Task: estimate the r2SCAN+U+rVV10 result for VI3 (P63/mcm).
Answer: V/N 35.9 Å³ per atom